Simulation summary

* In2SnP (space group P63/mmc): MACE-MPA-0 (machine-learned potential) (remark: without LO-TO splitting) highest zone-center phonon 179 cm⁻¹
* Al2N4ScY (space group I-4m2, No. 119): hybrid DFT (HSE06) calculated band gap 2.1 eV
* SrAu3Ga (space group P4/nmm): DFT (PBEsol) (remark: without LO-TO splitting) highest zone-center phonon 240 cm⁻¹
* As2CsCu4Rb (space group Pmm2, No. 25): DFT (PBEsol) density 5.518 g/cm³, mean distance to the nearest neighbour 2.639 Å, lattice constant a 4.228 Å, lattice constant b 6.690 Å, lattice constant c 6.623 Å, mean distance from the Cu site to its 6 nearest neighbours 2.456 Å
* Ni5In2 (space group Cccm), -3% biaxial strain in the (001) plane: PET-OMat-S (machine-learned potential) volume 13 Å³ per atom
* AgAl2S4 (space group P-42m), +0.5% biaxial strain in the (001) plane: DFT (PBEsol) density of states within about 0.2 eV of the Fermi level 0.573 states/eV per atom, energy relative to the unstrained cell 0.337 meV/atom, mean in-plane stress, positive in tension 0.415 GPa
* MgCdTe2 (space group P-4m2): MACE-MPA-0 (machine-learned potential) volume 36 Å³ per atom
* Co3Fe3Pd2 (space group P3m1, No. 156): DFT (PBEsol) density 9.665 g/cm³, mean distance to the nearest neighbour 2.487 Å, lattice constant a 2.593 Å, lattice constant c 16.44 Å, mean distance from the Fe site to its first shell of neighbours 2.548 Å
* C16H6Cl2N4 (space group P21/c, No. 14), at 4 GPa: DFT-LDA hole mass (harmonic mean over directions) 1.461 m_e
* Co2Fe3Mn2 (space group I4mm, No. 107): MEAM (force field) (remark: without LO-TO splitting) highest zone-center phonon 260 cm⁻¹
* Ta2W5 (space group R-3m, No. 166): optB88-vdW density of states within about 0.2 eV of the Fermi level 0.386 states/eV per atom
* GdIn2 (space group P6/mmm, No. 191): hybrid DFT (HSE06) calculated band gap 0.0 eV